Simulation summary

[PBEsol+U] Ti₂Pb₂Ca₃SrO₁₂ [P-4] (remark: doubtful: it includes the strain energy of another functional's geometry): enthalpy of mixing ΔH_mix from the I4/m end members Sr₂PbTiO₆ and Ca₂PbTiO₆ = 2.021 meV/atom